First-principles data

Mn3FePt4 in P2/m
functional: PET-OMat-S (machine-learned potential)
arithmetic mean of the Voigt and Reuss shear moduli: 75.20 GPa
Young's modulus (Voigt–Reuss–Hill average): 195.5 GPa
Hill-averaged Poisson ratio: 0.300
longitudinal wave velocity of the polycrystalline aggregate: 4.314 km s⁻¹
polycrystalline shear wave velocity: 2.306 km s⁻¹
θ<sub>D</sub> from elastic constants: 313.1 K